Calculated properties

Formula & Space group & System & Functional & Remark & Highest Γ-point phonon frequency [cm⁻¹] \\
\hline
In3GaPSb3 & R3m & at 1 GPa & PET-OMat-S (machine-learned potential) & without LO-TO splitting & 292 \\
magnesium antimonate & No. 12 & - & SevenNet-l3i5 (machine-learned potential) & without LO-TO splitting & 744 \\
lead(IV) sulfide & No. 58 & - & PBEsol & without LO-TO splitting & 486 \\
La2Ni3Ge & P-6m2 & -1% biaxial strain in the (0001) plane & PBEsol & without LO-TO splitting & 264 \\